First-principles data

IGZO (#160), boron substituting for zinc / hybrid DFT (HSE06) (remark: a further charge may be stable; this method missed its lab check) / maximum stable charge state: 1 e / minimum stable charge state: 0.00 e
alpha-quartz SiO2 (P3221), interstitial C, in its lowest form at each charge / hybrid DFT (HSE06) (remark: not checked against measurements) / change in defect formation energy at -1.5% volumetric strain under hydrostatic deformation, charge state -2, Fermi level at the VBM: 17 meV / change in defect formation energy at +1.5% volumetric strain under hydrostatic deformation, charge state -2, Fermi level at the VBM: -15 meV / strain-induced shift in formation energy under -2% in-plane biaxial strain on (001), q = -2, EF = E_VBM: 128 meV / strain-induced shift in formation energy under +2% in-plane biaxial strain on (001), q = -2, EF = E_VBM: -113 meV / change in defect formation energy at -1% strain under uniaxial stress along [100] for charge state -2, most favorable orientation, Fermi level at the VBM: 1 meV / change in defect formation energy at +1% strain under uniaxial stress along [100] for charge state -2, most favorable orientation, Fermi level at the VBM: -90 meV
CHCHC(C)O(ads) → CCHC(C)O(ads) + H(ads) on the Ru(10-15) surface / r²SCAN+rVV10//rev-vdW-DF2 (remark: the same calculation in rev-vdW-DF2 missed its lab check) / transition-state energy relative to the adsorbed reactant: 0.35 eV
Mo(110) clean surface, reaction Cl* + SiMe3* → SiMe3Cl (ligand's removal by a reducing agent's fragment; following SiMe3Cl → SiMe3* + Cl*; the grafted Si is bonded to three Mo of the surface), 1.12 nm² cell / r²SCAN+rVV10 / q_Bader of the reacting Si atom at the TS: 2.59 e / q_Bader of the reacting Cl atom at the TS: -0.71 e
diamond cubic Si (Fd-3m), interstitial Zn, neutral, 1e20 defects/cm³ / PBEsol (partly with r²SCAN force constants) + T-matrix and Boltzmann transport (remark: the same calculation in r2SCAN missed its lab check; from a small supercell, whose images affect the defect strongly) / κ_lat at 300 K with defect-induced IFC changes alone (defect mass set to zero): 103 W/(m·K)
monoclinic HfO2 (P21/c), interstitial Cu, in its lowest form at each charge / DD-r²SCAN (remark: the supercell may bias an open shell's anisotropy; not checked against measurements) / P_min (q = +2, EF at VBM), lowest principal value of the elastic dipole tensor Pij (P > 0 for expansion): 0.7 eV / middle principal elastic dipole moment at charge +2, Fermi level at VBM (sign convention: positive expands the crystal): 9.5 eV / largest principal elastic dipole component, q = +2, Fermi level referenced to and set at the VBM (positive sign for lattice dilation): 14.0 eV